| Crystal | Symmetry | System | Theory | Remark | Result |
|---|---|---|---|---|---|
| hexagonal AsC2Hf4Se | No. 187 | - | DFT (PBEsol) | - | elastic constant C33 329.3 GPa; elastic constant C44 155.4 GPa; isotropic Poisson ratio (VRH) 0.225; isotropic aggregate VP 5.314 km s⁻¹; speed of sound (shear waves, polycrystal) 3.166 km s⁻¹; ΘD (elastic) 419.0 K |
| orthorhombic Pb3S4Sr | No. 65 | - | DFT (r2SCAN) | without LO-TO splitting | ω_max(Γ) 248 cm-1 |
| monoclinic Ag2CsKS4Zr | No. 3 | - | DD-RSH-CAM | - | calculated min. direct gap 4.416 eV |
| monoclinic Al3BN2P2 | No. 6 | - | DFT (PBEsol) | - | atomic volume 13.1 Å^3/atom |
| CoPt4Ni | P4/mmm | - | EAM (force field) | without LO-TO splitting | ω_max(Γ) 237 cm-1 |
| rhombohedral Ge3Pb4Sn | No. 160 | - | PET-OMat-S (machine-learned potential) | - | atomic volume 34.8 Å^3/atom |
| AlBiO4 | Cmcm | - | DFT (PBEsol) | - | formation energy per atom -1.62 eV atom⁻¹ |
| tetragonal HNSr | No. 107 | - | hybrid DFT (HSE06) | - | calculated energy band gap 2.99 eV |
| CsAlMo2O8 | P-3m1 | - | LC-ωPBE | - | calculated min. direct gap 11.30 eV |
| monoclinic Pt2S3Se3Ta | No. 8 | - | r2SCAN+D3(BJ)+SOC | - | electronic DOS in a window of about ±0.4 eV centered on the Fermi energy 0.416 states/eV per atom |
| tetragonal BIn3N2P2 | No. 115 | - | hybrid DFT (HSE06) | - | electronic DOS in a window of about ±0.2 eV centered on the Fermi energy 0.055 states/eV per atom |
| tetragonal AgCu5Si | No. 123 | on the lattice of Pd5AgSi | DFT (r2SCAN) | - | ⟨dNN⟩ 2.545 Å; average Cu-site bond length (first coordination sphere) 2.664 Å |
| rhombohedral HNaSeZn | No. 166 | -1.5% biaxial strain in the (11-20) plane | r2SCAN+SOC | - | E_strained − E_unstrained 1.803 meV/atom; mean in-plane stress σ∥ (positive = tensile) -1.073 GPa |
| tetragonal As2O2Se | No. 139 | - | N12 | - | electronic DOS in a window of about ±0.2 eV centered on the Fermi energy 0.056 states/eV per atom |
| rhombohedral SSn3Te5 | No. 146 | - | HSE06+D3(BJ) | doubtful: it relaxed to a cell whose proportions differ from the given one's by over 8% | calculated energy band gap 0.00 eV |
| rhombohedral CaIrLa2 | No. 166 | - | DFT (PBEsol) | - | elastic constant C13 12.29 GPa; elastic constant C33 26.79 GPa; elastic constant C44 8.29 GPa; isotropic Poisson ratio (VRH) 0.295; isotropic aggregate VP 2.530 km s⁻¹; speed of sound (shear waves, polycrystal) 1.364 km s⁻¹ |